{"compound": "amorphous 1:4:1 indium-gallium-zinc oxide", "system": "O atom (bonded to 3 Ga and 1 Zn at 1.89 to 2.19 Å), defect-free, quenched sample 3", "method": "LAK on r2SCAN geometries", "remark": "such values missed their lab check; a learned potential made the glass", "NQCC C_Q for ¹⁷O [MHz]": 2.50}
{"compound": "amorphous 1:1:2 indium-gallium-zinc oxide", "system": "O atom (bonded to 4 Zn; 3.70 Å from the defect) at interstitial H (charge +1; as a hydroxyl; nearest metals Zn at 2.4 Å, Zn at 2.6 Å, Ga at 2.6 Å, In at 2.8 Å and Ga at 2.8 Å)", "method": "LAK on r2SCAN geometries", "remark": "such values missed their lab check; a learned potential made the glass", "NQCC C_Q for ¹⁷O [MHz]": 1.86}
{"compound": "reaction Cu(hfac)(cod)* → Cu(hfac)* + cod* on Al-terminated θ-CuAl2(001) precovered with 15.9 Al per nm²", "system": "1.83 nm² cell, cod: 1,5-cyclooctadiene, hfac: hexafluoroacetylacetonate", "method": "harmonic transition-state theory on RPBE//rev-vdW-DF2", "remark": "the saddle has no imaginary mode on a rigid slab; the surface itself rearranges; may be too fast, as any rise to the separated fragments isn't counted", "log10 of the reactive sticking coefficient at 300 °C": -4.1}
{"compound": "(0001)-oriented beta-Si₃N₄ with surface concentrations of 6.0 NH₂/nm2 and 6.0 NH/nm2", "system": "reaction N-H* + N-Ta(NH2)4* → (N)2Ta(NH2)3* + NH3 (condensation; following N-H* + TaCl5 → N-TaCl4* + HCl and then N-TaCl4* + NH3 → N-TaCl3(NH2)* + HCl and then N-TaCl3(NH2)* + NH3 → N-TaCl2(NH2)2* + HCl and then N-TaCl2(NH2)2* + NH3 → N-TaCl(NH2)3* + HCl and then N-TaCl(NH2)3* + NH3 → N-Ta(NH2)4* + HCl; the grafted Ta is bonded to one NH of the surface), 1.50 nm² cell", "method": "transition-state theory on HSE06-D3(BJ)//r2SCAN+rVV10 with a ωB97M-V cluster correction", "remark": "not checked against measurements; may be largely strain", "decadic logarithm of the unimolecular rate constant in s⁻¹ for barrier crossing at 100 °C": -4.9, "decadic logarithm of the unimolecular rate constant in s⁻¹ for barrier crossing at 200 °C": -1.6, "decadic logarithm of the unimolecular rate constant in s⁻¹ for barrier crossing at 300 °C": 0.6, "decadic logarithm of the unimolecular rate constant in s⁻¹ for barrier crossing at 400 °C": 2.1}
{"compound": "monoclinic HfO₂", "space_group": "#14", "system": "hydrogen–sulfur defect pair (Hᵢ–S_O), on the O site with 3 Hf neighbours at a mean 2.08 Å, net spin 0 μB at charge +3 and 1 μB at charge +2", "method": "r2SCAN", "remark": "it has rearranged away from the named sites; one charge is never the lowest (negative U); the host also self-traps holes; such energies were too low in their lab check", "vertical valence-band-to-defect transition energy, initial charge +3 [eV]": 3.65}
{"compound": "cubic BN", "system": "vacancy–carbon defect pair (V_B–C_N), charge 0, spin 1, about C3v symmetry, nucleus: B with 3 N at 1.55 to 1.59 Å and 1 C at 1.56 Å, 3.04 Å from the atom with the most spin, mean of 3 alike", "method": "HSE06", "¹¹B quadrupolar coupling constant CQ [MHz]": -1.09, "asymmetry parameter η": 0.52, "Voronoi spin population of the atom [electrons]": 0.002, "local s-channel spin population (PAW-sphere projection) [electrons]": 0.001, "spin-up minus spin-down p occupation in the atom's PAW sphere [electrons]": 0.004}
{"compound": "amorphous 2:1:3 indium-gallium-zinc oxide", "system": "O atom (bonded to 3 In and 1 Ga at 1.91 to 2.34 Å), defect-free, quenched sample 7", "method": "LAK on r2SCAN geometries", "remark": "such values missed their lab check; a learned potential made the glass", "NQCC C_Q for ¹⁷O [MHz]": 1.67}
{"compound": "dissociation of Al(CH₃)₃* into Al(CH₃)₂* and CH₃* on the Al/Ir-terminated IrAl(110) surface precovered with 15.6 Ir atoms per nm²", "system": "1.02 nm² cell", "method": "harmonic transition-state theory on r2SCAN+rVV10//rev-vdW-DF2", "remark": "the same calculation in rev-vdW-DF2 missed its lab check on clean surfaces' barriers; an adsorbed state may be short-lived; no saddle, as the path falls straight to the products; may be too fast, as any rise to the separated fragments isn't counted; a reactant or product has no intact minimum", "log10 of the reverse rate constant in s⁻¹ at 300 °C, per site at unit coverages": 10.2}
{"compound": "amorphous Ga-Zn oxide (Ga:Zn = 5:1)", "system": "O atom (bonded to 3 Ga; 2.61 Å from the defect) (the higher in coupling of 2 such) at an O vacancy holding two H (charge +2; as one H on metal and a hydroxyl; the missing O was bonded to 3 Ga; nearest metals Ga at 1.9 Å, Ga at 2.0 Å, Ga at 2.1 Å, Zn at 3.0 Å and Ga at 3.1 Å)", "method": "r2SCAN", "remark": "such values missed their lab check; a learned potential made the glass", "NQCC C_Q for ¹⁷O [MHz]": 5.98, "electric field gradient asymmetry parameter": 0.49}
{"compound": "AlCTi₂", "space_group": "#194", "system": "sodium diffusing by the vacancy mechanism, on Al's site, paired with a vacancy of Al", "method": "optB86b-vdW on r2SCAN geometries", "remark": "the same calculation in r2SCAN missed its lab check; a structure wasn't relaxed in its final electronic state", "Ea for diffusion at constant cv [eV]": 0.71}
{"compound": "a free-standing (100) film of 8 cation layers cut from rock salt (Fm-3m) GaN", "system": "2×2 cell, with 2 H2O taken up on each face per 36 Å² cell", "method": "r2SCAN+rVV10", "remark": "not checked against measurements; it may have no barrier to the lower form; only metastable", "cation Bader charge averaged over cation layer 1 on both sides (layer 1 = outermost) [e]": 1.73, "cation Bader charge averaged over cation layer 2 on both sides (layer 1 = outermost) [e]": 1.73, "cation Bader charge averaged over cation layer 3 on both sides (layer 1 = outermost) [e]": 1.73, "cation Bader charge averaged over cation layer 4 on both sides (layer 1 = outermost) [e]": 1.74}
{"compound": "Si", "space_group": "Fd-3m", "system": "Pb on Si's site at the perfect 60° dislocation, Burgers vector 1/2⟨110⟩, line along ⟨110⟩, glide plane (111), core structure: glide set, with a 5/7 ring and its core atoms paired along the line, one defect per 15.4 Å of line", "method": "r2SCAN", "shortest bond length of Pb at the dislocation core in the 0 charge state [Å]": 2.62, "Löwdin atomic charge of Pb at the dislocation core (defect charge state 0) [e]": 0.08, "distance from the dislocation core center to the most stable site, q = 0 [Å]": 3.7, "excess Voronoi volume of its most stable site in the clean dislocation core, for charge state 0 [%]": 13.2}
{"compound": "F⁻(aq) with NH₄⁺(aq) cleaving the Si-Si bond of SiH₂-Si on an edge of a ten-atom silicon cluster capped with H modelling a (100) surface", "system": "3 further explicit waters, etchant at 1 mol/L, its parts already together, associative path", "method": "ωB97M-V/SMD//B3LYP-D4", "remark": "this method missed its lab check", "ΔEel(separated reactants → product complex) [kJ mol⁻¹]": -80.3}
{"compound": "amorphous GaZnO_x (Ga/Zn = 2/1)", "system": "O atom (bonded to 1 Ga and 2 Zn at 1.81 to 1.92 Å), defect-free, quenched sample 7", "method": "r2SCAN with semicore states", "remark": "such values missed their lab check; a learned potential made the glass", "NQCC C_Q for ¹⁷O [MHz]": 5.73}
{"compound": "clean Rh(111)", "system": "ordered monolayer of the carboxylic acid C7H6O2 (R-COOH → RCOO* + ½ H2, R = phenyl)", "method": "BEEF-vdW on rev-vdW-DF2 geometries", "remark": "this kind of calculation missed its lab check", "packing density with the lowest energy per molecule among 3.22, 4.02 and 4.6 [molecules/nm²]": 4.02}
{"compound": "zinc-blende AsGa", "system": "molybdenum in an interstitial position, net spin 1 μB at charge +1 and 0 μB at charge 0", "method": "r2SCAN + one-dimensional multiphonon theory with HSE06 coupling", "remark": "from an extrapolated curve; other routes probably dominate; such values missed their lab check badly, and real capture can be far faster", "direct multiphonon-emission cross section for valence-band hole capture at 300 K, q = 0 [cm²]": 2.2e-21}
{"compound": "monoclinic O₂Zr", "space_group": "#14", "system": "hafnium–chlorine defect pair (Hf_Zr–Cl_O), charge 0, spin 1/2, on the O site with 3 Zr at a mean 2.09 Å, about C1 symmetry, nucleus: Zr with 6 O at 2.10 to 2.27 Å and 1 Cl at 2.44 Å, with the most spin", "method": "r2SCAN on HSE06 geometries", "Voronoi spin population of the atom [electrons]": 0.345}
{"compound": "CoCp(CO)2 adsorbed on bare MgO(100)", "system": "coverage 0.71 per nm², intact", "method": "HSE06-D3//r2SCAN+rVV10", "remark": "not checked against measurements", "ΔE_ads (negative means binding) [eV]": -0.95}
{"compound": "Si-terminated MnP-type RhSi(011) slab with B in a subsurface interstitial position", "system": "axes b < a < c, 1.3 B atoms/nm², most stable site up to 2.15 Å deep", "method": "rev-vdW-DF2", "remark": "metastable, as a structure with a displaced host atom lies lower", "B height above the topmost atoms of the clean surface [Å]": -2.23, "r(B–nearest Si) [Å]": 2.12, "r(B–nearest Rh) [Å]": 2.13, "Bader charge on B [e]": -0.29}
{"compound": "zinc-blende AlP", "space_group": "#216", "system": "boron dopant on a phosphorus site, neutral, 2 unpaired electrons", "method": "HSE06 (partly with r2SCAN force constants) + T-matrix and Boltzmann transport", "remark": "the same calculation in r2SCAN missed its lab check; leaves out scattering by the defect's spin or reorientation; rough, as its electronic state depends on the k-points; rough, as an atom is too loosely held to be harmonic", "κph (T = 300 K, n_def = 1 × 10¹⁷ cm⁻³) [W/(m·K)]": 105, "κL at 300 K with 1 × 10¹⁸ defects/cm³ [W/(m·K)]": 99.6, "phononic thermal conductivity at 300 K with 1 × 10¹⁹ defects per cubic centimetre [W/(m·K)]": 78.3, "κ_latt(300 K) at a defect concentration of 1×10²⁰ cm⁻³ [W/(m·K)]": 38.3, "lattice thermal conductivity κL (300 K, 1e21 defects/cm³) [W/(m·K)]": 11.2}
{"compound": "amorphous In-Zn oxide (In:Zn = 2:1)", "system": "In atom (neighbours O at 2.08, 2.10, 2.21, 2.22, 2.30 and 2.33 Å; nearest metal Zn at 2.97 Å; 2.53 Å from the defect) at an O vacancy (charge +2; the missing O was bonded to 3 In and 1 Zn; nearest metals In at 2.0 Å, Zn at 2.4 Å, In at 2.5 Å, In at 2.6 Å and Zn at 3.2 Å)", "method": "HSE06 ΔSCF on r2SCAN geometries", "remark": "not checked against measurements; a learned potential made the glass; without the cell's charged background, about 0.2 eV higher per unit of positive charge", "indium 3d core-level binding energy minus its mean value in the film without defects [eV]": 0.21}
{"compound": "wet-etch step in which aqueous HF breaks the Al-N bond of [Al(OH)₃-NH₂]⁻ (model cluster for AlN at high pH)", "system": "3 further explicit waters, etchant at 1 mol/L, a path on which the metal first binds the new group", "method": "LC-ωPBE-D3(BJ)/SMD//B3LYP-D4", "remark": "this method missed its lab check; includes the metal's uptake of water; the metal may hold too few waters", "G(reactant complex) − G(separated reactants) at 25 °C [kJ mol⁻¹]": -74.6}
{"compound": "bare InAs(110) surface", "system": "surface In atom (bonded to 3 As, and to Cl of the adsorbate; 0.3 Å below the adsorbate-free surface's top heavy atom) beside the adsorbed product of the step HfCl4 → HfCl3* + Cl*, coverage 0.64 per nm²", "method": "r2SCAN ΔSCF on r2SCAN+rVV10 geometries", "remark": "its lab check passed, but had no case like this; its calibration, in a metal, may not carry over; the product may have lower forms", "BE(In 3d5/2) relative to E_vac of the surface prior to adsorption (single-line experimental calibration) [eV]": 449.12}
{"compound": "Ge(001)-(2×1):H", "system": "reaction Si2H6(g) + H* → Si2H5* + H2(g) (exchange with a surface group; the molecule's Si atom gives one of its own H atoms to the leaving group, and takes the surface's) at a surface Ge atom, 2.56 nm² cell", "method": "transition-state theory on r2SCAN+rVV10", "remark": "not checked against measurements", "log10 of the gas-surface reaction rate in s⁻¹ per free site at a reactant gas pressure of 1 Torr and 300 °C": -12.6, "log10 of the gas-surface reaction rate in s⁻¹ per free site at a reactant gas pressure of 1 Torr and 400 °C": -10.2, "log10 of the gas-surface reaction rate in s⁻¹ per free site at a reactant gas pressure of 1 Torr and 500 °C": -8.4, "log10 of the rate constant in s⁻¹ from the adsorbed state at 300 °C": -4.9, "log10 of the rate constant in s⁻¹ from the adsorbed state at 400 °C": -2.1, "log10 of the rate constant in s⁻¹ from the adsorbed state at 500 °C": 0.0}
{"compound": "short-circuited TiN(001)/PbZr₀.₅Ti₀.₅O₃(001)/TiN(001) heterostructure with PbZr₀.₅Ti₀.₅O₃ in the tetragonal P4mm phase", "system": "17 cation planes thick, ending in (Zr,Ti)O2, ordered alloy, rock-salt TiN strained to fit the film, abrupt single-domain model", "method": "TASK on r2SCAN+rVV10 geometries", "remark": "the same calculation in r2SCAN+rVV10 missed its lab check; the electrode is strained by up to 5.5%; carriers spilled into the film in r2SCAN+rVV10, so barriers and fields reflect a pinned band edge, not the interface; includes any change in the interface's bonding", "n-type SBH difference between polarization states (away from minus toward the electrode) [eV]": 0.68}
{"compound": "HCl-covered 4H-SiC(112̄0) (0.9 HCl per nm², starting from the bare surface)", "system": "reaction HCl(g) → HCl(surface, split or whole), 1.07 nm² cell", "method": "rev-vdW-DF2//r2SCAN+rVV10", "remark": "r2SCAN+rVV10 missed its lab check on metals", "mean ΔE_rxn from zero up to this coverage [eV]": -3.26}
{"compound": "aqueous cleavage of the Si-As bond of SiF3-AsH2 (a cluster model of arsenic-doped silicon) by HF", "system": "3 further explicit waters, etchant at 1 mol/L, associative path", "method": "LC-ωPBE-D3(BJ)/SMD//B3LYP-D4", "remark": "this method missed its lab check; the change with temperature is unreliable", "log10(k_Eyring/s⁻¹) per bond at 80 °C with 1 mol/L etchant": 5.0}
{"compound": "(2×1)-reconstructed Si₀.₅Ge₀.₅(100) surface with each dimer atom terminated by one fluorine atom", "system": "etch step (*Ge)(*Si)(*SiF)GeF + H(g) → (*Si)(*SiF)GeHF + *Ge• (H• breaking the Ge-Ge back bond), at a site with one Ge that starts bonded to F at 1.75, Si at 2.40, Si at 2.47 and Ge at 2.43 Å, whose 2.43 Å bond breaks, 1.22 nm² cell", "method": "HSE06-D3(BJ)//r2SCAN+rVV10", "remark": "its k-points omit Γ, so the gap may be too wide; one random arrangement of the alloy", "calculated band gap of the thin slab before the reaction step, including surface states [eV]": 1.83, "pre-reaction highest occupied energy level of the slab with respect to vacuum [eV]": -7.37, "lowest unoccupied orbital energy of the initial slab on the absolute vacuum scale [eV]": -5.54, "calculated electronic gap of the thin slab model with surface-bound products, counting surface states [eV]": 0.91}
{"compound": "Al₃Nb", "space_group": "#139", "system": "calcium diffusing by the vacancy mechanism, on Al's site, paired with a vacancy of Al, rich limits set by the pure elements or spontaneous vacancies, ignoring other compounds", "method": "RPBE on r2SCAN geometries", "remark": "the same calculation in r2SCAN missed its lab check; diffusion in real samples may be far faster", "activation energy for diffusion including vacancy formation in the niobium-rich limit [eV]": 2.78, "activation energy for diffusion including vacancy formation in the aluminum-rich limit [eV]": 3.34}
{"compound": "amorphous Ta2O5 with 4.7 OH per nm²", "system": "reaction O-H* + Ta(NtBu)(NEt2)3 → O-Ta(NtBu)(NEt2)2* + HNEt2 (first ligand exchange), 1.27 nm² cell", "method": "r2SCAN+rVV10", "remark": "one patch of a glass that a learned potential made", "zero-point vibrational contribution to ΔE_ads in the pre-reaction state [eV]": 0.01, "zero-point vibrational energy (ZPVE) correction to the reaction energy between separated reactants and separated products [eV]": 0.06}
{"compound": "reaction Ru(CH3)Cp(CO)2* → RuCp(CO)2* + CH3* on Ru(0001) precovered with 1.9 (Cp) per nm²", "system": "1.59 nm² cell", "method": "rev-vdW-DF2", "remark": "this method missed its lab check on clean surfaces' barriers; the clean surface's value is doubtful", "ΔΔE_TS (covered − clean, each vs. gas phase) [eV]": 0.17}
{"compound": "LaSi₂", "space_group": "#141", "system": "nitrogen in an interstitial position", "method": "RPBE", "remark": "not checked against measurements", "formation energy relative to the most stable N site in the extreme La-rich limit, where a native defect has zero formation energy [eV]": 0.49}